DFT results

Calculations on a-Si-Al-O-N (cation ratio Si:Al = 70:30, N/(N+O) = 0.45) with r²SCAN with HSE06's shift (remark: a learned potential made the glass) yield a computed optical band gap (Tauc) of 5.32 eV and a n at 633 nm of 1.783.
Calculations on a-Ge–Te–S (23 at.% Ge, 47 at.% Te and 30 at.% S) with r²SCAN with HSE06's shift (remark: a learned potential made the glass; this method failed a lab check: Tauc gap, between like materials) yield a computed optical band gap (Tauc) of 0.868 eV.